DFT results

formula, symmetry, system, theory, remark, result
L12 ScGa3, Pm-3m, r2SCAN structure, HSE06, -, Fermi velocity averaged over the Fermi surface 10.4 ×10⁵ m/s
a-Al2O3 with 7.2 F/nm², -, "reaction Al* + 3 F* + 2 Zn(C2H5)2(g) → Al vacancy + AlF(C2H5)2(g) + 2 ZnF(C2H5)(g) at a top Al atom (originally bonded to 2 O and 2 F), lateral cell area of 1.11 nm²", r2SCAN+rVV10, "this method missed its lab check on which materials etch; one patch of a glass that a learned potential made; the surface is metastable, as it has a lower form", overall reaction energy per atom removed 4.69 eV
a-InZnO (In:Zn = 2:1), -, "In atom (bonded to 6 O; 3.42 Å from the defect) at an O vacancy holding one H (charge -1; as H on metal; the missing O was bonded to 3 In and 1 Zn; nearest metals In at 1.8 Å, In at 2.0 Å, Zn at 2.1 Å, In at 3.2 Å and In at 3.4 Å)", r²SCAN, "such values missed their lab check, which had only other elements; a learned potential made the glass; it may ionize in a larger cell; metals trap two of the electrons, and in HSE06 such forms are almost never as stable as charge +1; includes a lasting rearrangement of the glass", C_Q (e²qQ/h) of ¹¹⁵In 144 MHz; electric field gradient asymmetry parameter 0.39
Si-terminated bare CoSi2(111) surface (outermost trilayer Si-Co-Si), -, "C atom (in C4F5; bonded to 2 C, and to Co of the surface) of reacted hexafluorobutadiene (split into C4F5 (on Co and Si) and F (on Si)), adsorbed at an areal density of 0.91/nm²", r2SCAN ΔSCF on r2SCAN+rVV10 geometries, not checked against measurements; other products may be lower, "core-level C 1s binding-energy shift (relative to C bonded to 2 C and F in gaseous C4F6, after adding the adsorbate-free surface's work function) -5.79 eV; initial-state part of the C 1s shift (relative to C bonded to 2 C and F in gaseous C4F6, after adding the adsorbate-free surface's work function) -2.34 eV; final-state (screening) part of the C 1s shift (relative to C bonded to 2 C and F in gaseous C4F6, after adding the adsorbate-free surface's work function) -3.45 eV"
gas-phase dissociation Zr(tBu)Cl3 → Zr(tBu)Cl2 + Cl, -, -, PBE0-D3(BJ)//ωB97X-D3(BJ), not checked against measurements, BDE(0 K) 5.01 eV
CH2NH(ads) → CHNH(ads) + H(ads) on the Ru(10-11) surface, -, -, rev-vdW-DF2, -, "dTS(C-H), breaking bond 1.53 angstrom; TS imaginary mode frequency with a frozen slab (absolute value) 764 cm-1; net Bader charge of the adsorbate at the transition state -0.57 e; ZPVE correction to the forward barrier height -0.09 eV"
c-boron nitride, -, "Cu interstitial, 1E20 defects/cc, defect charge -1, free-carrier scattering off", HSE06 (partly with r2SCAN force constants) + T-matrix and Boltzmann transport, "the same calculation in r2SCAN missed its lab check on dopants that give free carriers; the defect's scattering is probably a little low; from a small supercell, whose images affect the defect strongly", loss of lattice thermal conductivity (LTC) at room temperature 71 %; defect-induced thermal resistivity at room temperature 2.8 m K/kW
a-GaZnO (Ga:Zn = 2:1), -, "O atom (bonded to 3 Ga; 2.90 Å from the defect) at an O vacancy holding one H (charge -1; as H on metal; the missing O was bonded to 3 Ga; nearest metals Ga at 1.9 Å, Ga at 1.9 Å, Ga at 2.3 Å, Zn at 3.2 Å and Ga at 3.3 Å)", HSE06 on r2SCAN geometries, "such values missed their lab check; a learned potential made the glass; metals trap two of the electrons, and in HSE06 such forms are almost never as stable as charge +1", electric quadrupole coupling constant C_Q of the O-17 nucleus 5.62 MHz